Cleavage along a (0001) plane doped with V at Co sites in Co (space group P6_3/mmc, hexagonal) (V areal density 4.78 nm⁻², i.e. 1 per 4 in-plane primitive cells, uncharged cell, interlayer spacing 1.98 Å at the cut) was studied in r²SCAN+rVV10 on rescaled PBEsol geometries (remark: not checked against measurements), where its relative change in cohesive strength vs. the pure crystal (estimated at the separation where the PBEsol traction peaks) equals -3.8 %.